amorphous HfO2 surface at a coverage of 6.7 OH per nm², surface Hf atom (bonded to 6 O, and to I of the adsorbate; 3.2 Å below the adsorbate-free surface's top heavy atom) beside reacted SiI4 (split into I3Si (on O) and I (on Hf)), areal coverage of 0.84 per square nanometer by r²SCAN ΔSCF on r²SCAN+rVV10 geometries (remark: its lab check passed, but had no case like this; one small patch, and a learned potential made the glass; other products may be lower; less sure for a transition metal in a compound) → Hf 4f7/2 relative binding energy (substrate line set to zero) 0.31 eV, initial-state Hf 4f7/2 chemical shift referenced to the substrate signal 0.39 eV, final-state term of ΔEB(Hf 4f7/2) relative to the substrate peak -0.08 eV
Si(100)-(2×1), with one Cl on each dimer atom, after 6.8 exchanges per nm² of Cl for F, one impact of a neutral 25 eV Ar atom, incident along the normal, aimed at a point 0.1 Å from the highest Si atom, on a line that passes 0.59 Å from F 1.5 Å above the top and 0.10 Å from Si at the top, slab at 0 K, depths below the host's highest atom, negative above it by r²SCAN molecular dynamics (remark: one trajectory, not a mean) → E_kin,slab(t = 63.8 fs) 15.91 eV, E_kin,slab(t = 104.9 fs) 10.87 eV, E_kin,slab(t = 146.2 fs) 5.42 eV, E_kin,slab(t = 215.2 fs) 6.96 eV, E_kin,slab(t = 248.2 fs) 6.76 eV, E_kin,slab(t = 290.2 fs) 8.72 eV
gaseous MgCp(NHMe), name: (cyclopentadienyl)(methylamido)magnesium by G0W0@ωB97X-D3(BJ)//ωB97X-D3(BJ) → IE of occupied level 1, numbered from the top with degenerate levels merged 7.8 eV
clean Si(001)-2×1, reaction SnH4(g) → SnH3* + H* (dissociative adsorption) at neighbouring atoms of two dimers in one row (bare Ge and bare Ge), 2.36 nm² cell by rev-vdW-DF2//r²SCAN+rVV10 (remark: not checked against measurements) → ΔE_ads before reaction (negative if bound) -0.65 eV
the reaction Ru(acac)2(CO)2(g) + 10/3 O3(g) → Ru(s) + 4 CO2(g) + 8 CO(g) + 7 H2(g), acac: acetylacetonate by CCSD(T) with measured sublimation enthalpies → ΔrH(298 K) -19.40 eV
tetragonal polymorph of ZrO2 (P42/nmc) with 6.25% of its cation sites taken by Ge and 6.25% by Ti, fully relaxed, single Zr28Ge2Ti2O64 SQS by HSE06 (remark: not checked against measurements; the tetragonal cell is distorted, and is tetragonal only on average) → ⟨ε∞⟩ 4.71
B4C [Cm], Bi on C's site, on the 2a site with 6 B neighbours at a mean 1.74 Å by DD-RSH-CAM (remark: this method missed its lab check) → maximum stable charge state 1 e, lower limit of the stable charge states -1 e
Mg+Sn co-substituted GaN in the zinc blende structure (cation site fractions: Mg 25%, Sn 25%), fully relaxed, single Ga24Mg12Sn12N48 SQS by r²SCAN+rVV10 → CN_eff(N) 3.9, mean interatomic distance from N to its bonded neighbors 2.007 angstrom
normal Hf-O bond in the near-interface region of HfO2 on GaN(0001), 1.4 Å into the amorphous HfO2 from interface 1, the Ga face, (0001), of GaN against HfO2, total charge 0, reaction: among the atoms of Hf-O + H2, a step that breaks H-H and forms O-H, Hf-H and Hf-H by HISS (remark: one path at one site in one model; not checked against measurements) → reaction energy, ΔE -0.07 eV
the reactant complex of the gas-phase oxidative addition CoCl2 + SiH2Cl2 → CoH(SiHCl2)Cl2, quartet by r²SCAN-D4//ωB97X-D3(BJ) (remark: not checked against measurements) → enthalpy minus the summed enthalpies of the isolated reactants, all at 298 K -36.7 kJ mol⁻¹
rutile TiO2, iridium dopant on a titanium site, defect charge 0, spin quantum number 1/2, local symmetry approx. C2h by PBEsol on HSE06 geometries → total spin population on the Ir atoms 0.53 electrons, total spin population on the O atoms 0.43 electrons, total spin population on the Ti atoms 0.04 electrons
reaction NiCpN* → Ni(Cp)* + N* on Al-terminated NiAl(100) by rev-vdW-DF2 (remark: this method puts whole depositions too far uphill) → ΔE_rxn (species adsorbed separately) -1.24 eV
reactant complex of the gas-phase protolysis MgCp2 + N2H4 → Mg(NH2NH)Cp + CpH, spin singlet by ωB97X-D3(BJ) → molar entropy at 298 K and 1 bar referenced to the isolated reactants -137.3 J/(mol K), sum of Hirshfeld charges on the atoms of the first reactant -0.18 e
alpha-GaN, missing gallium atom complexed with an indium dopant on a gallium site, μ_tot(q = -2) = 1 μB, μ_tot(q = -3) = 0 μB by HSE06 → transition level ε(3-/2-) measured from the VBM 2.25 eV, transition level ε(3-/2-) measured down from the CBM 0.96 eV
clean InAs(001)-β2(2×4), reaction Al(CH3)3(g) → Al(CH3)2* + CH3* (dissociative adsorption; Al(CH3)2 goes to the As atom and CH3 to the In atom) at a threefold atom at the trench's edge and the dimer atom that it bears (bare In and bare As), periodic surface cell, 2.96 nm² by r²SCAN+rVV10 (remark: this method missed its lab check on barriers) → activation barrier relative to the adsorbed state 0.12 eV, ETS relative to separated reactants -0.89 eV, energy barrier of the reverse step 0.02 eV
amorphous In-Ga-Zn oxide (In:Ga:Zn = 2:3:1), Zn atom (bonded to 4 O; 2.84 Å from the defect) at interstitial H (charge -1; as a hydroxyl; nearest metals Ga at 2.4 Å, Ga at 2.8 Å, Zn at 2.8 Å, In at 2.9 Å and In at 3.1 Å) by r²SCAN (remark: not checked against measurements; a learned potential made the glass; it may ionize in a larger cell; metals trap two of the electrons, and in HSE06 such forms are almost never as stable as charge +1; includes a lasting rearrangement of the glass; without the cell's charged background, about 0.2 eV higher per unit of positive charge; with the core hole its sign may differ) → initial-state Zn 1s core-level binding energy shift relative to the Zn average in the defect-free film -0.25 eV, Zn 1s binding energy shift in the initial-state approximation, relative to the same atom without the defect 0.02 eV